[DFT-HSE06] defect complex of N_O and H near the interface of amorphous SiO2 on amorphous InGaZnO4, a-InGaZnO4 side of interface 1, d = 1.3 Å (remark: one site in one model; a metastable level; the passivant doesn't stay bonded at the defect; its depth differs with its charge; this method missed its lab check): transition level above valence band of amorphous InGaZnO4 (+2/+1) = 1.20 eV, transition level above valence band of amorphous InGaZnO4 (+1/0) = 1.50 eV
[DFT-HSE06] O vacancy with added S near the amorphous Al2O3/amorphous InGaZnO4 interface, a-InGaZnO4 side of interface 2, d = 0.7 Å (remark: one site in one model; one charge is only metastable; the glass itself may hold the carrier; the passivant doesn't stay bonded at the defect; includes a wider rearrangement of the stack; an unsure charge correction; its depth differs with its charge; this method missed its lab check): transition level above valence band of amorphous InGaZnO4 (+6/+5) = 3.48 eV